clean m-ZrO2(-111), reaction Zr(tfac)4* + 4 H* (on O) → Zr vacancy holding 4 H + Zr(tfac)4(g) (tfac = trifluoroacetylacetonate) at a top Zr atom (originally bonded to 6 O), A = 1.33 nm² per surface cell by ωB97M-V//r2SCAN+rVV10 (remark: not checked against measurements; a state may be metastable; crowded by its periodic images) -> energy change on desorption of the etch product 4.75 eV
Cu2O(111) at zero adsorbate coverage, reaction Cu(CF3COO)* + H* (on O) → Cu vacancy holding 1 H + Cu(CF3COO)(g) at a top Cu atom (originally bonded to 1 O), A = 1.24 nm² per surface cell by HSE06-D3(BJ)//r2SCAN+rVV10 (remark: not checked against measurements; its electronic state is in doubt) -> energy change on desorption of the etch product 4.77 eV
fluorinated In2O3(111) surface of the bixbyite phase at a F coverage of 3.4 nm⁻², reaction In(dmae)3* → In vacancy + In(dmae)3(g) (dmae = 2-dimethylaminoethoxide) at a top In atom (originally bonded to 3 O and 3 F), A = 1.78 nm² per surface cell by ωB97M-V//r2SCAN+rVV10 (remark: not checked against measurements; a state may be metastable; crowded by its periodic images) -> energy change on desorption of the etch product 6.85 eV
SnF4(001), reaction Sn(NMe3)* + 4 F* → Sn vacancy + SnF4(NMe3)(g) at a top Sn atom (originally bonded to 6 F), 1.65 nm² cell by HSE06-D3(BJ)//r2SCAN+rVV10 (remark: not checked against measurements) -> energy change on desorption of the etch product 4.19 eV
amorphous-state HfOF2, reaction Hf(NMe2)4* → Hf vacancy + Hf(NMe2)4(g) at a top Hf atom (originally bonded to 6 F), A = 1.39 nm² per surface cell by HSE06-D3(BJ)//r2SCAN+rVV10 (remark: not checked against measurements; one site of one small amorphous model) -> energy change on desorption of the etch product 3.11 eV
α-AlF3(01-12) with one extra AlF3 formula unit, reaction Al(NH2)2* + F* → AlF(NH2)2(g) at the added Al atom (originally bonded to 5 F), A = 1.92 nm² per surface cell by HSE06-D3(BJ)//r2SCAN+rVV10 (remark: not checked against measurements) -> energy change on desorption of the etch product 4.38 eV
InF3 surface with (01-12) orientation, reaction In(SCH3)2* + F* → In vacancy + InF(SCH3)2(g) at a top In atom (originally bonded to 6 F), A = 1.17 nm² per surface cell by RPBE//r2SCAN+rVV10 (remark: not checked against measurements) -> energy change on desorption of the etch product 2.29 eV
YF3(010) with an extra YF3 formula unit, reaction Y(hfac)2* + F* → YF(hfac)2(g) at the added Y atom (originally bonded to 6 F), A = 1.66 nm² per surface cell by RPBE//r2SCAN+rVV10 (remark: not checked against measurements) -> energy change on desorption of the etch product -0.26 eV
(110) surface of α-PdCl2, reaction Pd(N2H4)2* + 2 Cl* → Pd vacancy + PdCl2(N2H4)2(g) at a top Pd atom (originally bonded to 4 Cl), A = 1.55 nm² per surface cell by RPBE//r2SCAN+rVV10 (remark: not checked against measurements) -> energy change on desorption of the etch product 0.69 eV
fluorinated rutile SnO2(110) slab with 9.3 surface F per nm², reaction Sn(tfac)* + 3 F* → Sn vacancy + SnF3(tfac)(g) (tfac = trifluoroacetylacetonate) at a top Sn atom (originally bonded to 5 O and 1 F), A = 1.29 nm² per surface cell by rev-vdW-DF2//r2SCAN+rVV10 (remark: not checked against measurements; sensitive to the slab's thickness) -> energy change on desorption of the etch product 4.15 eV
hexacoordinate site on the (01-12) face of GaF3, reaction Ga(C2H5)2* + F* → Ga vacancy + GaF(C2H5)2(g) at a top Ga atom (originally bonded to 6 F), A = 2.01 nm² per surface cell by r2SCAN+rVV10 (remark: not checked against measurements; a state may be metastable) -> energy change on desorption of the etch product 2.83 eV
MnCl2 surface with (10-14) orientation, reaction MnH2* → Mn vacancy + MnH2(g) at a top Mn atom (originally bonded to 5 Cl), A = 1.58 nm² per surface cell by ωB97M-V//r2SCAN+rVV10 (remark: not checked against measurements; a state may be metastable) -> energy change on desorption of the etch product 2.50 eV